First-principles data

According to LC-ωPBE, TiGe3C4 (space group P3m1) (on the lattice of TiSi3C4) has a calculated E_gap of 5.74 eV.
According to MS2, ScKPo₂ (space group P6₃/mmc) has a calculated E_gap of 0.83 eV.